The (110) surface of Mg₂Si (magnesium silicide) [Fm-3m, no. 225] (terminated by Mg₂Si over Mg₂Si, from the bulk band edges) was studied in r2SCAN, where its ionisation energy equals 4.0 eV. The (100) surface of Ba2InSn [P21/m] (ending in In over Ba, from the bulk band edges) was studied in r2SCAN, where its ionisation energy equals 3.2 eV. Within r2SCAN, the (110) surface of weberite-type Ag₂ZnAlF₇ (terminated by a half layer of F over F and F, from the bulk band edges) is found to have an ionisation energy of 6.9 eV. The (100) surface of half-Heusler TiRhSb [F-43m] (ending in Rh over TiSb, from the bulk band edges) was studied in r2SCAN, where its ionisation energy equals 4.4 eV. Within HSE06, the (10-11) surface of AlRhO₃ (aluminum rhodium oxide) [P6₃/mmc, no. 194] (terminated by a half layer of Rh over 2 O, from the bulk band edges) is found to have an ionisation energy of 6.5 eV. Within r2SCAN, the (100) surface of Mg₂CdS₃ (magnesium cadmium sulfide) [Fdd2, no. 43] (terminated by Mg₂CdS₃ over Mg₂CdS₃, from the bulk band edges) is found to have an ionisation energy of 6.7 eV. The (001) surface of Ba2CaMgAl2F14 [C2/c] (ending in F over F and BaAlF, from the bulk band edges) was studied in r2SCAN, where its ionisation energy equals 9.1 eV. The (010) surface of La2NiScO6 [P21/c] (ending in O over O and La2NiScO2, from the bulk band edges) was studied in HSE06, where its ionisation energy equals 6.6 eV. Within r2SCAN, the (10-1) surface of Sr₂YOsO₆ (strontium yttrium osmium oxide) [P2₁/c, no. 14] (terminated by O over O and O, from the bulk band edges) is found to have an ionisation energy of 4.5 eV. The (010) surface of PbZrO₃ (lead zirconium oxide) [Cm, no. 8] (terminated by O over O and 2 Zr, from the bulk band edges) was studied in r2SCAN, where its ionisation energy equals 5.7 eV. Within r2SCAN, the (10-10) surface of LuCuO₂ (lutetium copper oxide) [P6₃/mmc, no. 194] (terminated by CuO₂ over 2 Lu, from the bulk band edges) is found to have an ionisation energy of 5.2 eV. Within HSE06, the (100) surface of BaSr3Ti4O12 [P4/mmm] (ending in Ti4O8 over BaSr3O4, from the bulk band edges) is found to have an ionisation energy of 7.3 eV. The (133) surface of Ca₄ZrN₄ (calcium zirconium nitride) [P-1, no. 2] (terminated by Ca₄ZrN₄ over Ca₄ZrN₄, from the bulk band edges) was studied in HSE06, where its ionisation energy equals 3.0 eV. Within HSE06, the (10-1) surface of CuSeO₄ [P2₁/m, no. 11] (terminated by a half layer of Cu over O, from the bulk band edges) is found to have an ionisation energy of 8.9 eV. The (001) surface of LaY₁₅O₂₄ (lanthanum yttrium oxide) [C2, no. 5] (terminated by YO₂ over O, 2 Y, YO₃ and YO₂, from the bulk band edges) was studied in HSE06, where its ionisation energy equals 5.9 eV. Within HSE06, the (001) surface of Rb₂AgAsS₄ [P-1, no. 2] (terminated by S over Rb, from the bulk band edges) is found to have an ionisation energy of 5.0 eV.